DFT results

Within r2SCAN meta-GGA, MgCoNi (Cmcm) is found to have a formation energy of -0.06 eV/atom.